Relaxed structures from a DFT study of these cases:
- the reaction Fe* + 2 HCl(g) + NH3(g) → FeCl2(NH3)(g) + H2(g) at the added Fe atom (originally bonded to 4 Fe) on Fe(110) with an adatom
- the etch reaction Fe(s) + 2 HCl(g) + NH3(g) → FeCl2(NH3)(g) + H2(g) of bulk Fe (Im-3m)
- the added Fe atom (originally bonded to 4 Fe) carrying 2 Cl on Fe(110) with an adatom

They can include metastable forms and reference structures, such as a clean host or a free molecule. Learned potentials proposed many of the starting structures, and made any amorphous part.

A slab (2 Cl, 76 Fe, 3 H and 1 N atoms, net moment 212.9 μB), relaxed in r2SCAN+rVV10 with the first 25 atoms held:
82
Lattice="14.2745 0 0 7.1372 10.0936 0 0 0 25" pbc="T T F"
Fe 0 0 6
Fe 2.855 0 6
Fe 5.71 0 6
Fe 8.565 0 6
Fe 11.42 0 6
Fe 1.427 2.019 6
Fe 4.282 2.019 6
Fe 7.137 2.019 6
Fe 9.992 2.019 6
Fe 12.847 2.019 6
Fe 2.855 4.037 6
Fe 5.71 4.037 6
Fe 8.565 4.037 6
Fe 11.42 4.037 6
Fe 14.274 4.037 6
Fe 4.282 6.056 6
Fe 7.137 6.056 6
Fe 9.992 6.056 6
Fe 12.847 6.056 6
Fe 15.702 6.056 6
Fe 5.71 8.075 6
Fe 8.565 8.075 6
Fe 11.42 8.075 6
Fe 14.274 8.075 6
Fe 17.129 8.075 6
Fe 9.992 0.004 8
Fe 12.841 0 8.001
Fe 2.865 2.015 7.988
Fe 5.712 2.008 8.003
Fe 8.549 2.02 7.98
Fe 11.424 2.023 7.998
Fe 14.277 2.021 8.006
Fe 4.286 4.034 8.002
Fe 7.104 4.043 7.95
Fe 9.997 4.046 7.968
Fe 12.857 4.044 8.017
Fe 15.707 4.033 7.998
Fe 5.702 6.062 7.998
Fe 8.551 6.059 8.016
Fe 11.42 6.059 8.045
Fe 14.284 6.055 8.003
Fe 17.141 6.053 7.991
Fe 7.131 8.077 7.999
Fe 9.989 8.063 8.026
Fe 12.853 8.065 8.001
Fe 15.712 8.072 8
Fe 18.555 8.077 8.001
Fe 8.565 10.092 8.004
Fe 11.423 10.082 8
Fe 14.279 10.084 8.002
Fe 8.506 4.014 9.863
Fe 5.711 0.001 9.991
Fe 11.415 0.014 10.006
Fe 14.256 0.015 9.992
Fe 1.468 1.988 9.982
Fe 4.287 2.009 9.994
Fe 7.139 2.004 10.037
Fe 9.963 2.025 9.978
Fe 12.84 2.014 10.035
Fe 2.857 4.028 10.003
Fe 5.729 4.02 10.016
Fe 11.361 4.018 10.002
Fe 14.373 4.021 10.039
Fe 7.091 6.048 10.042
Fe 4.289 6.055 10
Fe 15.745 6.081 9.98
Fe 8.524 8.099 10.02
Fe 11.455 8.061 10.007
Fe 14.274 8.083 9.993
Fe 17.142 8.095 10.007
Fe 19.988 8.085 9.996
Fe 10.01 10.072 9.997
Fe 15.711 10.087 10.007
Fe 12.915 6.053 10.061
Fe 9.937 6.044 10.153
Cl 12.881 4.276 11.844
Fe 9.755 3.927 11.854
Cl 9.787 6.152 12.495
H 10.041 1.566 12.843
N 9.766 2.424 13.322
H 8.844 2.255 13.715
H 10.414 2.569 14.091

A slab (2 Cl, 76 Fe, 3 H and 1 N atoms, net moment 212.7 μB), relaxed in r2SCAN+rVV10 with the first 25 atoms held:
82
Lattice="14.2745 0 0 7.1372 10.0936 0 0 0 25" pbc="T T F"
Fe 0 0 6
Fe 2.855 0 6
Fe 5.71 0 6
Fe 8.565 0 6
Fe 11.42 0 6
Fe 1.427 2.019 6
Fe 4.282 2.019 6
Fe 7.137 2.019 6
Fe 9.992 2.019 6
Fe 12.847 2.019 6
Fe 2.855 4.037 6
Fe 5.71 4.037 6
Fe 8.565 4.037 6
Fe 11.42 4.037 6
Fe 14.274 4.037 6
Fe 4.282 6.056 6
Fe 7.137 6.056 6
Fe 9.992 6.056 6
Fe 12.847 6.056 6
Fe 15.702 6.056 6
Fe 5.71 8.075 6
Fe 8.565 8.075 6
Fe 11.42 8.075 6
Fe 14.274 8.075 6
Fe 17.129 8.075 6
Fe 12.895 4.043 7.926
Fe 4.278 0 8.005
Fe 7.14 0.005 8.005
Fe 9.994 0.005 8.006
Fe 2.844 2.016 7.991
Fe 5.709 2.024 8.011
Fe 8.56 2.019 8.006
Fe 11.44 2.018 7.974
Fe 14.273 2.006 8.008
Fe 4.277 4.038 7.997
Fe 7.135 4.041 8.027
Fe 9.976 4.045 7.957
Fe 15.701 4.04 7.99
Fe 5.707 6.053 8.017
Fe 8.568 6.06 8.019
Fe 11.436 6.061 8.021
Fe 14.266 6.071 8.022
Fe 17.118 6.057 7.991
Fe 7.129 8.068 7.995
Fe 9.995 8.069 8.018
Fe 12.846 8.085 8.011
Fe 15.703 8.08 7.993
Fe 18.551 8.072 8.005
Fe 8.56 10.083 7.998
Fe 19.981 10.084 8.004
Fe 11.501 4.017 9.8
Fe 5.71 0.019 9.989
Fe 8.563 0.032 10.017
Fe 14.275 0.008 9.994
Fe 4.245 2 9.982
Fe 10.037 2.024 9.98
Fe 15.693 2.017 10.001
Fe 2.854 4.035 9.994
Fe 5.599 4.041 10.035
Fe 8.619 4.021 10.029
Fe 14.264 4.02 9.988
Fe 15.688 6.049 10.004
Fe 7.14 6.054 10.046
Fe 18.504 6.087 9.992
Fe 5.721 8.07 10
Fe 8.528 8.071 9.993
Fe 14.304 8.11 9.975
Fe 17.106 8.098 10.006
Fe 9.977 10.089 9.998
Fe 18.558 10.076 10.011
Fe 7.128 2.025 10.063
Fe 12.84 2.007 10.053
Fe 9.983 6.02 10.085
Fe 12.901 6.056 10.117
Fe 11.415 8.105 10.069
Fe 10.354 3.836 11.752
Cl 7.052 4.071 11.844
Cl 11.425 6.649 11.991
N 11.027 3.615 13.709
H 12.028 3.796 13.69
H 10.904 2.661 14.035
H 10.619 4.237 14.4

A slab (2 Cl, 76 Fe, 3 H and 1 N atoms, net moment 212.7 μB), relaxed in r2SCAN+rVV10 with the first 25 atoms held:
82
Lattice="14.2745 0 0 7.1372 10.0936 0 0 0 25" pbc="T T F"
Fe 0 0 6
Fe 2.855 0 6
Fe 5.71 0 6
Fe 8.565 0 6
Fe 11.42 0 6
Fe 1.427 2.019 6
Fe 4.282 2.019 6
Fe 7.137 2.019 6
Fe 9.992 2.019 6
Fe 12.847 2.019 6
Fe 2.855 4.037 6
Fe 5.71 4.037 6
Fe 8.565 4.037 6
Fe 11.42 4.037 6
Fe 14.274 4.037 6
Fe 4.282 6.056 6
Fe 7.137 6.056 6
Fe 9.992 6.056 6
Fe 12.847 6.056 6
Fe 15.702 6.056 6
Fe 5.71 8.075 6
Fe 8.565 8.075 6
Fe 11.42 8.075 6
Fe 14.274 8.075 6
Fe 17.129 8.075 6
Fe 12.894 4.044 7.927
Fe 4.278 0.001 8.005
Fe 7.14 0.005 8.004
Fe 9.994 0.004 8.006
Fe 2.843 2.016 7.991
Fe 5.709 2.024 8.011
Fe 8.56 2.019 8.005
Fe 11.44 2.018 7.973
Fe 14.272 2.006 8.008
Fe 4.277 4.037 7.997
Fe 7.136 4.041 8.027
Fe 9.977 4.045 7.957
Fe 15.701 4.04 7.991
Fe 5.707 6.053 8.018
Fe 8.569 6.06 8.021
Fe 11.436 6.061 8.021
Fe 14.267 6.07 8.021
Fe 17.118 6.056 7.991
Fe 7.13 8.067 7.995
Fe 9.995 8.069 8.017
Fe 12.846 8.085 8.01
Fe 15.704 8.079 7.993
Fe 18.552 8.071 8.006
Fe 8.56 10.082 7.998
Fe 19.982 10.083 8.004
Fe 11.499 4.018 9.803
Fe 5.711 0.021 9.988
Fe 8.562 0.031 10.018
Fe 14.274 0.008 9.994
Fe 4.244 2 9.983
Fe 10.037 2.021 9.976
Fe 15.692 2.017 10.001
Fe 2.854 4.034 9.994
Fe 5.599 4.04 10.035
Fe 8.622 4.019 10.031
Fe 14.262 4.02 9.988
Fe 15.688 6.048 10.005
Fe 7.14 6.053 10.047
Fe 18.504 6.087 9.992
Fe 5.723 8.069 10
Fe 8.528 8.07 9.992
Fe 14.304 8.111 9.974
Fe 17.105 8.097 10.006
Fe 9.977 10.089 9.998
Fe 18.559 10.074 10.01
Fe 7.13 2.026 10.062
Fe 12.838 2.006 10.053
Fe 9.985 6.02 10.089
Fe 12.903 6.058 10.115
Fe 11.417 8.108 10.067
Fe 10.355 3.813 11.755
Cl 7.052 4.09 11.843
Cl 11.432 6.662 11.988
H 12.091 3.784 13.62
N 11.084 3.665 13.7
H 10.923 2.753 14.116
H 10.748 4.369 14.351

A molecule (2 Cl, 1 Fe, 3 H and 1 N atoms, net moment 4 μB), relaxed in r2SCAN+rVV10:
7
pbc="F F F"
Fe -0.361 -1.106 -0.216
Cl -2.204 -0.948 -1.308
Cl 1.088 -2.429 0.658
N 0.286 0.863 0.171
H -0.481 1.442 0.497
H 0.651 1.296 -0.672
H 1.021 0.883 0.87
